## amorphous HfO2 with a surface OH density of 6.7 nm⁻², reaction O-Zr(C5H5)(NMe2)2* + H2O → O-Zr(C5H5)(NMe2)(OH)* + HNMe2 (co-reactant's ligand exchange; following O-H* + ZrCp(NMe2)3 → O-Zr(C5H5)(NMe2)2* + HNMe2; the grafted Zr is bonded to one O and one OH of the surface), calculated in a cell of 1.19 square nanometers
rev-vdW-DF2//r²SCAN+rVV10 results
remark: not checked against measurements; one patch of a glass that a learned potential made
binding energy of the reactant to the surface (negative if bound): -0.77 eV
overall reaction energy ΔE (isolated reactants → isolated products): -0.41 eV
final-state energy with the by-product desorbed, referenced to the isolated reactants (best site found): -0.89 eV
reaction energy ΔE from non-interacting reactants to adsorbed products, desorption not included: -0.52 eV
ΔE_des (gaseous product): 0.11 eV

## surface reaction CH3CH(CH3)OH_ads → CH3CH(CH2)OH_ads + H_ads on Ru(0001) with 4.9 × 10¹⁴ cm⁻² of preadsorbed C2H5, 1.02 nm² of surface per periodic cell
harmonic transition-state theory on r²SCAN+rVV10//rev-vdW-DF2 results
remark: the same calculation in rev-vdW-DF2 missed its lab check on clean surfaces' barriers; the layer has a lower arrangement that the search missed; the search may have missed a lower arrangement of the layer; any barrier to entering the layer is left out; may be too fast, as any rise to the separated fragments isn't counted
log10(reaction probability per collision from the gas) at 300 °C, site blocking by the layer ignored: -4.9

## zircon-type ZrSiO4, complex formed by a N dopant on an O site and a N dopant on an O site (N_{O}–N_{O}), charge -1, spin 1/2, about C1 symmetry, nucleus: N with 1 Si at 1.66 Å and 2 Zr at 2.04 to 2.19 Å, part of the defect, 2.76 Å from the atom with the most spin
r²SCAN on HSE06 geometries results
remark: this charge is never the stable one
¹⁴N nuclear quadrupole coupling constant: 1.24 MHz
atomic spin population (Voronoi partitioning): 0.155 electrons

## Pt (Fm-3m), S trapped at a vacancy
RPBE on rescaled r²SCAN geometries results
remark: not checked against measurements; run without spin, though r2SCAN would give the crystal moments; the small cell strains the interstitial, raising its energy
log10 of the vacancy concentration per host atom required to trap 50% of the S at 100 °C: -25.8
log10 of the vacancy concentration per host atom required to trap 50% of the S at 400 °C: -14.8
log10 of the vacancy concentration per host atom required to trap 50% of the S at 800 °C: -9.7